crystal & space group & functional & remark & calculated energy band gap [eV] & experimental value \\
\hline
Cs2Au2CdP2 & C2/m & r²SCANh & - & 1.9 & - \\
SiTe2 & P-3m1 & vdW-DF-cx & - & 0.0 & - \\
AuO2Pr & R-3m, rhombohedral & r²SCAN+rVV10 & 4f levels left out & 2.7 & - \\
C4Si19 & P-43n, cubic & DFT-HSE06 & - & 1.5 & - \\
ZnMo3Se4 & P1 & r²SCANh & - & 1.5 & - \\
Ga3InMg4Sb4Se4 & Pm, monoclinic & r²SCAN+rVV10 & - & 0.8 & - \\
NH4In4I5 & Cmm2 & DD-RSH-CAM with spin-orbit coupling & - & 2.0 & - \\
GaSiAsSe & P-3m1 & DFT-HSE06 & - & 1.2 & - \\
BO2Tl & R-3, rhombohedral & r²SCAN+rVV10 & - & 3.6 & - \\
Cs3MgTiBr9 & P6322 & DD-r²SCANH with spin-orbit coupling & - & 4.1 & - \\
Br12F11MoN25Ti23 & Pmm2, orthorhombic & DFT-HSE06 & - & 1.3 & - \\
BF4NO & Pnma, orthorhombic & DFT-HSE06 & - & 5.1 & - \\
KTeO3 & I4 & DFT-HSE06 & - & 1.7 & - \\
Cu2HgO4 & I41/a & r²SCAN+U & - & 0.5 & - \\
Br3Sc & R-3c, rhombohedral & DFT-HSE06 & - & 3.7 & Br3Sc (R-3): optical gap 3.5 eV (p to d band edge, approximate, optical absorption) \\
PdGeS3 & C2/m & DFT-HSE06 & - & 2.2 & - \\
GdAlTeO6 & P-31c & DFT-HSE06 & - & 5.5 & - \\
RbHg3Cd3GeAs3S12 & R3 & r²SCAN+rVV10 & - & 2.0 & - \\
LaSSe & P21/c, monoclinic & G0W0 with spin-orbit coupling & - & 0.5 & - \\
CdMg6O7 & R-3m, rhombohedral & DFT-HSE06 & - & 2.9 & - \\
Cs2LiAlCl6 & P-3m1 & DFT-HSE06 & - & 6.2 & - \\
BeO3Zr & R-3c, rhombohedral & DFT-HSE06 & - & 5.8 & - \\
CaPt3S4 & Pm-3n, cubic & DFT-r2SCAN & - & 0.0 & - \\
AgAl2LiS4 & I-4, tetragonal & HSE06+D3 & - & 4.0 & - \\